Mo3Sb5Te2 (I4/mmm), (112) surface
functional: r2SCAN+rVV10
surface energy γ: 1.28 J m-2

(010) B4 Be1 C1 Ti3 surface (Amm2)
functional: r2SCAN
surface energy γ: 3.24 J m-2

Ca2SiO3(CN2) (P-62m), (10-10) surface
functional: r2SCAN
surface energy γ: 0.79 J m-2

(001) Al3 Ge2 Os2 Tc1 surface (P4/mmm)
functional: r2SCAN
surface energy γ: 1.62 J m-2

V2MoSi (P42/mmc), (210) surface
functional: r2SCAN
surface energy γ: 2.93 J m-2

(001) S1 Se1 Sn2 surface (Pmn2_1)
functional: r2SCAN
surface energy γ: 0.20 J m-2

(100) Ca1 Gd1 O7 Ta1 Ti1 surface (Imma)
functional: r2SCAN
surface energy γ: 1.23 J m-2

(10-11) O9 Te3 W1 surface (P31c)
functional: r2SCAN+rVV10
surface energy γ: 0.77 J m-2

FeCo4Ni2CuB4 (Pm), (100) surface
functional: r2SCAN
surface energy γ: 2.80 J m-2

(301) Nb2 Ti1 surface (P2_1/m)
functional: r2SCAN+rVV10
surface energy γ: 2.66 J m-2

(101) B4 Gd2 Ir1 Rh1 surface (P2_1/m)
functional: r2SCAN+rVV10
surface energy γ: 2.05 J m-2

(010) B1 O6 Sb3 surface (P2_1)
functional: r2SCAN+rVV10
surface energy γ: 0.27 J m-2

(131) Hf3 Mg1 S6 surface (C2/m)
functional: r2SCAN+rVV10
surface energy γ: 0.71 J m-2

(102) Fe2 Pd1 surface (I4/mmm)
functional: r2SCAN
surface energy γ: 1.89 J m-2

(110) Ag2 Cd1 Si1 Te4 surface (I-4)
functional: r2SCAN
surface energy γ: 0.38 J m-2

Li2NiPt3 (P-62m), (10-11) surface
functional: r2SCAN
surface energy γ: 1.60 J m-2

(170) Al2 Co1 Hf1 surface (Cmcm), no spin
functional: r2SCAN
surface energy γ: 2.20 J m-2

BaSi(PO4)2 (C2/m), (112) surface
functional: r2SCAN
surface energy γ: 0.84 J m-2

DyGaSn (Cmcm), (041) surface
functional: r2SCAN
surface energy γ: 0.72 J m-2

(100) Co7 Fe8 Ni1 surface (Pm-3m)
functional: r2SCAN
surface energy γ: 2.79 J m-2

(11-22) Ge3 Ta2 Zr3 surface (P6_3/mcm)
functional: r2SCAN
surface energy γ: 2.05 J m-2

(10-17) molybdenum tetraboride surface (R-3m)
functional: r2SCAN+rVV10
surface energy γ: 2.91 J m-2

(0001) Hf1 O6 Ta1 Y1 surface (P312)
functional: r2SCAN
surface energy γ: 1.09 J m-2

(2-1-13) Al2 Bi1 La1 O6 surface (R3)
functional: r2SCAN
surface energy γ: 1.29 J m-2

CuRhTe2 (P-3m1), (01-12) surface
functional: r2SCAN
surface energy γ: 0.49 J m-2

(11-20) Ge1 O6 Si1 Sn1 surface (P312)
functional: r2SCAN
surface energy γ: 1.57 J m-2

(010) Ga1 In1 Mg1 N4 Sn1 surface (Pc)
functional: r2SCAN
surface energy γ: 1.56 J m-2

(101) Bi1 Li1 S2 surface (Pnma)
functional: r2SCAN
surface energy γ: 0.30 J m-2

(010) B1 Co2 Ni1 surface (Pnma)
functional: r2SCAN
surface energy γ: 2.77 J m-2

(01-12) Re2 Ti1 W1 surface (R-3m)
functional: PBEsol
surface energy γ: 3.66 J m-2

Ta2H3 (Fdd2), (111) surface
functional: r2SCAN
surface energy γ: 0.95 J m-2

Cu3Ga (Pm-3m), (110) surface
functional: r2SCAN
surface energy γ: 1.48 J m-2